DFT results

formula & symmetry & case & method & remark & Ir-rich equilibrium activation enthalpy of diffusion via V_Ir, with its most stable site as the zero of energy [eV] & O-rich equilibrium activation enthalpy of diffusion via V_Ir, with its most stable site as the zero of energy [eV] \\
\hline
IrO$_2$ & P4$_2$/mnm & V impurity, element-rich limits at μ$_i$ = μ$_i$(pure element) or where a vacancy formation energy reaches zero, other compounds neglected & PBEsol on r2SCAN geometries & the same calculation in r2SCAN missed its lab check & 6.92 & 4.27 \\